Simulation summary

Mn2Au3 (P4132) was studied in r2SCAN meta-GGA, where its weighted surface energy of the Wulff shape equals 1.13 J m⁻², its flatness of the minimum-surface-energy crystal shape equals 1, its elongation of the Wulff shape equals 1, its equilibrium crystal shape (ECS) sphericity Ψ equals 0.98 and its E_form (5 nm NP) equals -0.024 eV per atom.

Within r2SCAN meta-GGA, Hf2Sb (C2/m) is found to have a computed E_g of 0.00 eV.

Within DD-r2SCANH with spin-orbit coupling, K2MgBr4 (I4/mmm) is found to have a computed E_g of 6.86 eV.

intermetallic Pt3InSn5 (C2/c) was studied in r2SCAN meta-GGA, where its shear modulus μ equals 34 GPa and its Young's modulus E equals 93 GPa.

Within r2SCAN+rVV10, K2MgSiTe2Se2 (P-42_1m) is found to have a shear modulus μ of 14 GPa and a Young's modulus E of 35 GPa.

Within r2SCAN meta-GGA, the (30-1) face of ScBO3 (C2/c) is found to have a γ_surf of 0.94 J m⁻².

Within r2SCAN meta-GGA, intermetallic Co8Ir (I4/mmm) is found to have a formation energy from the elements of 0.01 eV per atom.

potassium yttrium cadmium sulfide (KYCd2S4) (R3m) was studied in r2SCAN+rVV10, where its bulk modulus B equals 53 GPa.

Within r2SCAN meta-GGA, B9C2N9 (Pm) is found to have a computed E_g of 2.23 eV.

cesium hafnium nitride (CsHf4N5) (P2_1/m) was studied in r2SCAN+rVV10, where its formation energy from the elements equals -1.75 eV per atom.

Within r2SCAN meta-GGA, the (101) face of Ge5Te2S8 (I-4) (remark: may be polar) is found to have a γ_surf of 0.49 J m⁻².

calcium tin sulfide (Ca3SnS4) (Pm-3m) was studied in r2SCAN meta-GGA, where its ε_elec from r2SCAN equals 11.49.

Within r2SCAN+U, LiCrSiO4 (P4122) is found to have a computed minimum direct band gap of 3.74 eV.

intermetallic Ti6Ta2Co17Al7 (Fm-3m) was studied in r2SCAN meta-GGA, where its formation energy from the elements equals -0.51 eV per atom.

Within r2SCAN, with faces that a learned potential relaxed and DFT didn't, Cr3TeSe3 (P6_3/m) is found to have a formation energy of a 5 nm nanoparticle from MLIP-relaxed slabs (no DFT relaxation) of -0.520 eV per atom.

stillwellite-type BaBPO5 was studied in DD-RSH-CAM with spin-orbit coupling, where its computed E_g equals 10.00 eV.

Within optB86b-vdW, intermetallic Ta2WAu2 (I4/mmm) is found to have a magnetization M of 0.00 μB per atom.

Sr6CaZr(BO3)6 (R-3) was studied in r2SCAN+rVV10, where its formation energy from the elements equals -3.18 eV per atom.

Within DFT (PBEsol), lithium nickel gallium silicide (Li2Ni2Ga2Si) (R-3m) is found to have a formation energy from the elements of -0.40 eV per atom.

Within DFT (PBEsol), intermetallic TaFe2Cu3 (P6/mmm) is found to have a formation energy from the elements of 0.25 eV per atom.

Within r2SCAN meta-GGA, RbLa4As2Te3 (R3m) is found to have a surface energy of the most stable facet and termination of 0.72 J m⁻².

Within HSE06 hybrid DFT, Tl3AsO4 (Pmn2_1) is found to have a computed E_g of 3.36 eV.

The (010) face of BaSrSiO4 (P2_12_12_1) was studied in r2SCAN meta-GGA, where its γ_surf equals 0.95 J m⁻².

GeSi2Te4SeS (I2_12_12_1) was studied in r2SCAN+rVV10, where its formation energy from the elements equals -0.21 eV per atom.